DFT results

crystal  space group  theory  result
DyMg2Zn  F-43m  DFT (r2SCAN)  mass per unit volume 5.36 g/cm^3; energy relative to competing phases 40 meV per atom; density of states at the Fermi level 0.40 per eV per atom
TiRh2Pt5BeSi  I4mm, tetragonal  DFT (r2SCAN)  mass per unit volume 14.56 g/cm^3; energy relative to competing phases 73 meV per atom; atomization energy per atom 5.95 eV/atom; density of states at the Fermi level 0.45 per eV per atom
NaSi3As  R3m  DFT (r2SCAN)  mass per unit volume 2.78 g/cm^3; energy relative to competing phases 104 meV per atom; atomization energy per atom 3.73 eV/atom
HfTe  R-3m, rhombohedral  r²SCAN+rVV10  mass per unit volume 9.32 g/cm^3; energy relative to competing phases 384 meV per atom; atomization energy per atom 5.02 eV/atom; density of states at the Fermi level 0.84 per eV per atom